Simulation summary

MoLa3S6 (space group No. 26) by r2SCAN+rVV10 -> crystallographic density Dx 5.21 g cm⁻³, E_hull (compound itself excluded from the hull) 49 meV atom⁻¹, cohesive energy 5.80 eV per atom
BaPbCr2O5 (space group P4/mmm) by r2SCAN+U -> crystallographic density Dx 7.10 g cm⁻³, E_hull (compound itself excluded from the hull) 238 meV atom⁻¹, electronic density of states at the Fermi level N(EF) 0.06 per eV per atom